| crystal | case | functional | r(Cl-Sn) at the TS, bond formed [Å] | r(Ge-F) at the TS, bond formed [Å] | interatomic Ge-Cl distance in the activated complex (bond cleaved by the reaction) [Å] | interatomic F-Sn distance in the activated complex (bond cleaved by the reaction) [Å] | lower bound on the imaginary frequency of the transition state [1/cm] |
|---|---|---|---|---|---|---|---|
| SnF4(001) | ligand transfer F* + GeCl4 → Cl* + GeFCl3, which hands Cl to a top Sn atom (originally bonded to 6 F), 1.65 nm² cell | r2SCAN+rVV10 | 2.47 | 2.03 | 2.44 | 2.08 | 72 |